DFT results

Crystal  Space group  Method  Result
Ge1 Hg1 I6 Np1  P312, no. 149  r²SCAN+rVV10  quadrupole coupling size (I) 390 MHz; highest NQR line (I) 110 MHz
Hf1 Ti2 Zr5  Immm, no. 71  r²SCAN  quadrupole coupling size (Ti) 6.83 MHz; highest NQR line (Ti) 1.45 MHz